[HSE06] CuAg2RbS2 (space group I4/mmm): density = 4.780 g/cm³, mean distance to the nearest neighbour = 2.500 Å, lattice constant a = 4.729 Å, lattice constant c = 13.32 Å, mean distance from the Ag site to its 4 nearest neighbours = 2.661 Å
[r2SCAN] W3HfTa (space group I4mm): density = 17.61 g/cm³, mean distance to the nearest neighbour = 2.762 Å, lattice constant a = 3.232 Å, lattice constant c = 16.45 Å, mean distance from the Hf site to its 8 nearest neighbours = 2.889 Å
[HSE06] Mg2CdHgTe4 (space group Pm): density = 5.156 g/cm³, mean distance to the nearest neighbour = 2.817 Å, lattice constant a = 7.963 Å, lattice constant b = 4.645 Å, lattice constant c = 8.030 Å, β of the conventional cell = 109.0 °
[r2SCAN] KCaP (space group P4/nmm): density = 2.256 g/cm³, mean distance to the nearest neighbour = 2.931 Å, lattice constant a = 4.390 Å, lattice constant c = 8.412 Å, mean distance from the K site to its 12 nearest neighbours = 3.404 Å
[HSE06] Sn3CaO4 (space group P-62c): density = 5.527 g/cm³, mean distance to the nearest neighbour = 2.147 Å, lattice constant a = 7.350 Å, lattice constant c = 5.910 Å, mean distance from the Ca site to its 8 nearest neighbours = 2.764 Å
[HSE06] HInSe2 (space group R3m): density = 4.579 g/cm³, mean distance to the nearest neighbour = 2.051 Å, lattice constant a = 4.075 Å, lattice constant c = 20.71 Å, mean distance from the Se site to its first shell of neighbours = 2.007 Å
[r2SCAN] TaSi (space group I41/amd): density = 11.33 g/cm³, mean distance to the nearest neighbour = 2.679 Å, lattice constant a = 3.788 Å, lattice constant c = 8.542 Å, mean distance from the Si site to its 12 nearest neighbours = 2.796 Å
[rev-vdW-DF2] AlSiTe (space group R-3m): density = 3.702 g/cm³, mean distance to the nearest neighbour = 2.511 Å, lattice constant a = 4.008 Å, lattice constant c = 35.33 Å, mean distance from the Te site to its 3 nearest neighbours = 2.663 Å
[r2SCAN] ordered Ba0.5Ca0.5AuAs0.75P0.25 (space group Cm): density = 7.941 g/cm³, mean distance to the nearest neighbour = 2.794 Å, lattice constant a = 18.68 Å, lattice constant b = 4.454 Å, lattice constant c = 7.721 Å, β of the conventional cell = 114.4 °
[HSE06] Pb3HgSTe3 (space group Pm): density = 6.731 g/cm³, mean distance to the nearest neighbour = 2.861 Å, lattice constant a = 6.631 Å, lattice constant b = 4.739 Å, lattice constant c = 9.711 Å, β of the conventional cell = 90.52 °
[PBEsol] Y2O3 (space group C2/m): density = 5.659 g/cm³, mean distance to the nearest neighbour = 2.257 Å, lattice constant a = 6.297 Å, lattice constant b = 3.637 Å, lattice constant c = 5.786 Å, β of the conventional cell = 90.02 °; vs expt.: Y2O3 (cubic, Ia-3): density 5 g/cm³ (theoretical density, X-ray and pycnometer)
[r2SCAN] ordered Ca2MgS0.5Se2.5 (space group C2/m): density = 3.692 g/cm³, mean distance to the nearest neighbour = 2.795 Å, lattice constant a = 7.087 Å, lattice constant b = 12.16 Å, lattice constant c = 7.085 Å, β of the conventional cell = 110.5 °
[r2SCAN] ZnAu2GeS4 (space group I-42m): density = 6.478 g/cm³, mean distance to the nearest neighbour = 2.330 Å, lattice constant a = 5.361 Å, lattice constant c = 11.78 Å, mean distance from the Au site to its 4 nearest neighbours = 2.498 Å
[r2SCAN] PdNb (space group Pmma): density = 10.24 g/cm³, mean distance to the nearest neighbour = 2.791 Å, lattice constant a = 4.581 Å, lattice constant b = 2.795 Å, lattice constant c = 5.047 Å, mean distance from the Pd site to its 12 nearest neighbours = 2.834 Å
[PBEsol] ScPt2Zn3 (space group P6/mmm): density = 11.01 g/cm³, mean distance to the nearest neighbour = 2.620 Å, lattice constant a = 5.072 Å, lattice constant c = 4.273 Å, mean distance from the Pt site to its 12 nearest neighbours = 2.759 Å
[r2SCAN] Ni2PdTaGe2 (space group P4mm): density = 10.90 g/cm³, mean distance to the nearest neighbour = 2.446 Å, lattice constant a = 3.652 Å, lattice constant c = 6.284 Å, mean distance from the Ta site to its 9 nearest neighbours = 2.714 Å
[r2SCAN] NiHfGe (space group P63mc): density = 11.06 g/cm³, mean distance to the nearest neighbour = 2.488 Å, lattice constant a = 4.071 Å, lattice constant c = 6.481 Å, mean distance from the Hf site to its 14 nearest neighbours = 2.926 Å
[r2SCAN] CaRaBaSO6 (space group F-43m): density = 6.653 g/cm³, mean distance to the nearest neighbour = 2.006 Å, lattice constant a = 8.096 Å, mean distance from the S site to its 6 nearest neighbours = 1.708 Å
[r2SCAN] InIr2Sc3 (space group P4/mmm): density = 9.376 g/cm³, mean distance to the nearest neighbour = 2.826 Å, lattice constant a = 3.139 Å, lattice constant c = 11.40 Å, mean distance from the In site to its 14 nearest neighbours = 3.321 Å
[HSE06] MgHg2PbTe4 (space group I-4): density = 6.254 g/cm³, mean distance to the nearest neighbour = 2.868 Å, lattice constant a = 6.732 Å, lattice constant c = 13.39 Å, mean distance from the Pb site to its 4 nearest neighbours = 3.129 Å
[r2SCAN] Au2SnSb (space group Pm): density = 11.71 g/cm³, mean distance to the nearest neighbour = 2.819 Å, lattice constant a = 4.144 Å, lattice constant b = 3.955 Å, lattice constant c = 5.652 Å, β of the conventional cell = 103.8 °
[r2SCAN] Al2SSe2 (space group Imm2): density = 3.332 g/cm³, lattice constant a = 3.828 Å, lattice constant c = 5.570 Å, mean distance from the Al site to its 4 nearest neighbours = 2.367 Å
[PBEsol] Y2Sc3N5 (space group I4/mmm): density = 5.070 g/cm³, mean distance to the nearest neighbour = 2.259 Å, lattice constant a = 3.292 Å, lattice constant c = 23.14 Å, mean distance from the Y site to its 6 nearest neighbours = 2.338 Å
[r2SCAN] Ba3Ca3Se5S (space group Cm): density = 4.337 g/cm³, mean distance to the nearest neighbour = 3.044 Å, lattice constant a = 7.647 Å, lattice constant b = 13.24 Å, lattice constant c = 7.688 Å, β of the conventional cell = 109.4 °
[r2SCAN] ordered Mo0.125W0.875 (space group P4/mmm): density = 18.08 g/cm³, mean distance to the nearest neighbour = 2.742 Å, lattice constant a = 4.479 Å, lattice constant c = 6.332 Å, mean distance from the Mo site to its 8 nearest neighbours = 2.741 Å
[r2SCAN] ordered AuIn0.75Ga0.25O2 (space group P-3m1): density = 9.825 g/cm³, mean distance to the nearest neighbour = 2.079 Å, lattice constant a = 3.236 Å, lattice constant c = 24.79 Å, mean distance from the Au site to its 2 nearest neighbours = 2.059 Å
[r2SCAN] lithium monoboride (LiB) (space group P63/mmc): density = 1.368 g/cm³, mean distance to the nearest neighbour = 1.996 Å, lattice constant a = 4.003 Å, lattice constant c = 3.107 Å, mean distance from the Li site to its 6 nearest neighbours = 2.438 Å
[r2SCAN] ordered CdS0.4Se0.2Te0.4 (space group R3m): density = 5.349 g/cm³, mean distance to the nearest neighbour = 2.647 Å, lattice constant a = 4.386 Å, lattice constant c = 53.68 Å, mean distance from the Cd site to its 4 nearest neighbours = 2.691 Å
[r2SCAN] Bi2Sn2Te5 (space group Cm): density = 6.728 g/cm³, mean distance to the nearest neighbour = 2.999 Å, lattice constant a = 14.17 Å, lattice constant b = 6.325 Å, lattice constant c = 10.01 Å, β of the conventional cell = 134.6 °
[r2SCAN] BiSn3SbSe6 (space group P312): density = 5.964 g/cm³, mean distance to the nearest neighbour = 2.946 Å, lattice constant a = 7.122 Å, lattice constant c = 7.357 Å, mean distance from Sb to its 6 nearest neighbours = 2.913 Å, mean distance from Bi to its 6 nearest neighbours = 2.956 Å
[r2SCAN] VRh (space group P2/m): density = 9.541 g/cm³, mean distance to the nearest neighbour = 2.531 Å, lattice constant a = 4.483 Å, lattice constant b = 2.754 Å, lattice constant c = 6.537 Å, β of the conventional cell = 95.63 °
[HSE06] Al2InB2N5 (space group Imm2): density = 4.742 g/cm³, mean distance to the nearest neighbour = 1.712 Å, lattice constant a = 2.906 Å, lattice constant b = 14.38 Å, lattice constant c = 4.366 Å, mean distance from the In site to its 4 nearest neighbours = 2.095 Å